DFT results

| formula | space group | system | theory | remark | result |
|---|---|---|---|---|---|
| 3C-silicon carbide | - | H–O complex (H(i)–O(C)), 3C polytype, charge +1, C2v symmetry, atom: the defect's H, with 2 Si and 1 O as neighbours | r2SCAN | - | on-site force constant (stiffest axis, with all other atoms held) 12.3 eV/Å²; on-site force constant (middle axis, with all other atoms held) 5.22 eV/Å²; on-site force constant (softest axis, with all other atoms held) 3.36 eV/Å²; harmonic zero-point energy with H less that with D 71 meV |
| HfSiO4 | I41/amd | B on Si's site next to N on O's site, charge +3, spin 1/2, about C1 symmetry, nucleus: O with 1 Si at 1.63 Å and 2 Hf at 2.10 to 2.39 Å, 2.81 Å from the atom with the most spin | PBEsol on HSE06 geometries | - | isotropic ¹⁷O hyperfine coupling a -6.26 MHz; axial ¹⁷O hyperfine coupling b (A∥ = a + 2b) -2.75 MHz; quadrupole coupling eQVzz/h of ¹⁷O -2.69 MHz; net spin on the atom (in its Voronoi cell) 0.018 electrons |
| α-cristobalite SiO2(101) surface with a single-silanol density of 4.9 nm⁻² | - | reaction O-Mn(C5H5)* + H2S → O-Mn(SH)* + CpH (co-reactant's ligand exchange; following O-H* + MnCp2 → O-Mn(C5H5)* + CpH; the grafted Mn is bonded to one O and one OH of the surface), 1.63 nm² surface cell | transition-state theory on HSE06-D3(BJ)//r²SCAN+rVV10 | r2SCAN+rVV10 missed its lab check on barriers; the reference surface isn't in its lowest form; the reference surface relaxed to a lower form | log10 of the rate constant of crossing the barrier in s⁻¹ (from the adsorbed state, 300 °C) 9.5; log10 of the rate constant of crossing the barrier in s⁻¹ (from the adsorbed state, 400 °C) 9.9 |
| aqueous half-reaction [WOF2(OH)(H2O)2] + e⁻ ⇌ [WF2(OH)3(H2O)]⁻ | - | - | PBE0-D3(BJ)/SMD//B3LYP-D4 with no outer waters and a literature proton hydration energy | the same calculation in ωB97M-V/SMD missed its lab check; the method's mean absolute error on like measurements is 0.38 V | standard reduction potential vs SHE -1.17 V |
| otherwise unpassivated AlN(10-10) surface | - | reaction H2(g) + C2H5* → H* + C2H6(g) (exchange with a surface group; the molecule's H atom bonds to the surface group's C atom, and the rest of the molecule stays on the surface) at a surface Al atom, H adsorbed on a neighbouring N atom, 1.23 nm² slab cell | RPBE//r²SCAN+rVV10 | not checked against measurements | adsorption energy before reaction (negative if bound) -0.05 eV; reaction energy (from the separated reactants to the separated products) -0.56 eV; reaction energy (from the separated reactants to the adsorbed products, before desorption) -0.46 eV; desorption energy of the gaseous product -0.10 eV |
| HfO2 on Si(001) | - | Si atom (bonded to 1 O at 1.67 Å and 2 Si at 2.38 Å; 2.1 Å from the defect's centre; 1.9 Å into the Si from the interface) at a Si vacancy (charge 0; 0.4 Å into the Si from the interface) in a stack | PBEsol ΔSCF on HSE06 geometries | atoms' shifts narrowly missed their lab check; one small model of the interface; the frozen core made Si's shifts 12% too large in test molecules | core-level Si 2p binding-energy shift (relative to the mean line inside the Si without the defect) 1.04 eV; initial-state part of the Si 2p shift (relative to the mean line inside the Si without the defect) 1.04 eV; final-state (screening) part of the Si 2p shift (relative to the mean line inside the Si without the defect) 0.00 eV |
| Ge(001)-(2×1):H surface, apart from the reacting sites | - | reaction CH3* + H* → CH4(g) (recombinative desorption) at the two atoms of one dimer (Ge-CH3 and Sn-H), 2.56 nm² surface cell | HSE06-D3(BJ)//r²SCAN+rVV10 | not checked against measurements; the surface rearranged as it relaxed | reaction energy (to the separated products) 0.68 eV; reaction energy (to the adsorbed products, before desorption) 0.46 eV; desorption energy of the gaseous product 0.23 eV |
| atomic N on the Mo/Si-terminated tetragonal MoSi2(110) surface | - | nitrogen coverage of 1.9 nm⁻², most stable position | r²SCAN+rVV10 on rescaled rev-vdW-DF2 geometries | the same calculation in rev-vdW-DF2 missed its lab check on pure metals | adsorption energy (N taken from gaseous NH3 minus 3/2 H2, negative if exothermic) -0.46 eV |